Crystal	Case	Method	Bond length from Ru to the ligand's phosphoryl O [Å]	Shortest Ru–O(aqua) bond length [angstrom]	Longest Ru–OH2 bond length [angstrom]
[Ru(HPO<sub>4</sub>)(H<sub>2</sub>O)<sub>5</sub>]+ in water	octahedral, doublet, ligand bound by 1 phosphoryl O, protonated at phosphoryl O; ligand, in any protonation state: phosphate	B3LYP-D4/C-PCM with no outer waters	1.973	2.048	2.097